Calculated properties

At the r2SCAN+SOC level, monoclinic NbTa2N3 [#8] shows a volume of 10.8 Å³ per atom.

According to MACE-MPA-0+D3(BJ) (machine-learned potential), orthorhombic PtK2Sb2 [#63] has an isotropic shear modulus μ (Hill approximation) of 11.13 GPa, a Young's modulus E in the Hill approximation of 29.01 GPa, a Voigt-Reuss-Hill Poisson ratio ν_VRH of 0.304, a longitudinal sound speed in the polycrystalline material of 2.684 km/s, a transverse sound velocity v_t of the polycrystalline aggregate of 1.424 km/s and a Debye temperature from elastic constants of 150.4 K.

At the PET-OMat-S (machine-learned potential) level, tetragonal ordered PbGe0.2Sn0.8 [#119] (P = 4 GPa) (remark: without LO-TO splitting) shows a highest-frequency Γ mode without LO–TO splitting of 188 cm-1.

At the HSE06 level, La3AuS6 [P-1] (-2.4% biaxial strain in the (001) plane) shows a volume of 25.5 Å³ per atom.